First-principles data

We ran rev-vdW-DF2//r2SCAN+rVV10 on a neutral Bi atom on Si's site in clean strained Si(001)-(2×1), ε∥ = −3.0% (lateral cell area of 2.22 nm²) (remark: r2SCAN+rVV10 missed its lab check; may include the trapping of the dopant's carrier) and found that its segregation energy from the ninth to the sixth atomic layer, negative if favourable is -0.12 eV.